First-principles data

Within r2SCAN+rVV10, the reaction O-SiH2I* + H2O + H2O → O-SiH2(OH)* + HI + H2O (co-reactant's ligand exchange; following O-H* + SiH2I2 → O-SiH2I* + HI; the grafted Si is bonded to one O of the surface) on α-cristobalite SiO2(101) with 4.9 single silanols per nm² (1.63 nm² cell) is found to have a length of the new Si-O bond in the product of 1.63 Å.